Computed values

According to ωB97M-V/C-PCM//B3LYP-D4, H3O⁺-mediated Al–As bond hydrolysis in Al(OH)2(H2O)–AsH2 (AlAs cluster model) in aqueous solution (1 M etchant, +3 explicit H2O, hydrolytic cleavage) (remark: this method missed its lab check; includes the metal's uptake of water; the metal may hold too few waters) has a free energy of the pre-reaction complex with respect to the isolated reactants at 25 °C of -15.9 kJ mol⁻¹, a Gibbs energy of the transition state relative to the separated reactants (Al-As breaking and H transfer, 25 °C) of 35.1 kJ mol⁻¹ and a relative free energy of the product complex (PC) at 25 °C, with the sum of the isolated reactants set to zero of -76.0 kJ mol⁻¹.